Calculated properties

trigonal Cd2MgS2Se [P3m1]; HSE06@PBE; theoretical bandgap energy 1.95 eV